Calculated properties

1. NaLiTaNbS₆ (space group R3, rhombohedral): optB88-vdW enthalpy of formation -1.16 eV/atom
2. Sn₄SeS₇ (space group P3m1, trigonal): MACE-MPA-0+D3(BJ) (machine-learned potential) enthalpy of formation -0.53 eV/atom
3. 1T-TaS2 (space group P-3m1), sheet, 1 layer: rev-vdW-DF2 enthalpy of formation -1.09 eV/atom
4. MnP-type palladium monogermanide: PBE (remark: doubtful: it includes the strain energy of another functional's geometry) enthalpy of formation -0.41 eV/atom